DFT results

Task: estimate the optB88-vdW result for Nb5TaAsP5 (No. 8).
Answer: calculated band gap 0.0 eV

Task: estimate the PBE0@PBE result for ZnHgMgS3 (No. 156) (at the lattice parameters of CdHgZnS3).
Answer: calculated band gap 2.5 eV

Q: What does DFT (PBE) give for Ag6S2HCl (C2)?
A: The calculated band gap is 1.0 eV.

Task: estimate the HSE06@PBE result for Nb2LiNaO6 (No. 146) ((11-20) in-plane biaxial strain of +3%).
Answer: calculated band gap 5.9 eV

Task: estimate the HSE06 hybrid DFT result for Sn3CdPb2Te6 (No. 123) (under uniaxial strain of -1% in the [110] direction).
Answer: calculated band gap 0.0 eV

Task: estimate the DFT (PBE) result for ZrSiC2 (No. 8) (under uniaxial strain of -1% in the [001] direction).
Answer: calculated band gap 0.3 eV

Q: What does DFT (PBEsol) give for Ba2CaTi3O9 (P4/mmm)?
A: The calculated band gap is 1.8 eV.

Task: estimate the PBE0@PBE result for lithium nitrate (LiNO3) (No. 167).
Answer: calculated band gap 6.0 eV

Q: What does DFT (PBE) give for Hf2CN (P4/mmm) (-0.8% biaxial strain in the (001) plane)?
A: The calculated band gap is 0.0 eV.

In experiments on Si0.5Ge0.5 (alloy, amorphous), the optical gap is 1.45 eV (film, hydrogenated a-Si,Ge:H, about 50 at.% Ge, glow discharge, Tauc plot).
Q: What does DFT (PBEsol) give for SiGe (No. 164) ((0001) in-plane biaxial strain of +1.2%) (remark: doubtful: the gap is so narrow that the bands may be crossed or inverted)?
A: The calculated band gap is 0.1 eV.

In the lab, unstrained BaSnO3 (perovskite, Pm-3m) shows a band gap of 3.1 eV.
Task: estimate the DFT (PBE) result for perovskite barium stannate ((110) in-plane biaxial strain of -2.4%).
Answer: calculated band gap 0.9 eV

When unstrained NiAs (niccolite, P63/mmc) is measured, the band gap is 0 eV (metallic, no gap).
Task: estimate the DFT (PBE) result for niccolite (nickel arsenide) (at the lattice parameters of MnAs).
Answer: calculated band gap 0.0 eV

Task: estimate the r²SCAN+rVV10 result for ZrHfS4 (No. 12) (C2/m-type order, 67% pairs of dissimilar atoms).
Answer: calculated band gap 1.2 eV

Task: estimate the RPBE result for NbTaC2 (No. 164).
Answer: calculated band gap 0.0 eV

In the lab, ZrO2 (P42/nmc) shows a band gap of 5.8 eV (tetragonal).
Task: estimate the GW (G0W0@PBE) result for zirconia (ZrO2) (No. 137).
Answer: calculated band gap 5.6 eV

Task: estimate the DFT (PBE) result for Ti3LiSe6 (No. 164).
Answer: calculated band gap 0.0 eV